DFT results

Calculations on Zn4CdMgSe2Te4 in C222 (+1.2% shear strain between [100] and [010]) with HSE06 yield a calculated E_gap of 2.06 eV. With PBEsol+D3(BJ), we obtain for NaBC in P-6m2 a calculated min. direct gap of 0.968 eV. Calculations on Ga2Cs2BrCl5 in P1 with PBEsol yield a hole effective mass (harmonic mean over directions) of 1.789 m0 and a max. Γ phonon freq. (computed cell) of 356.2 cm-1. With HSE06, we obtain for Hf2ZrCN2 in P3m1 an average volume per atom of 12.0 A^3/atom.